Pb4Sn4Se2TeS5 in #71 by DFT (PBEsol) (remark: doubtful: the cell and its end members may not have kept one structure) -> energy of mixing from Pb2Sn2SeTe3 and Pb2Sn2SeS3 in the Cmmm structure 21.67 meV/atom
Pb4Sn4Se2Te3S3 in #12 by r2SCAN meta-GGA (remark: doubtful: the cell and its end members may not have kept one structure) -> energy of mixing from Pb2Sn2SeTe3 and Pb2Sn2SeS3 in the Cmmm structure 19.98 meV/atom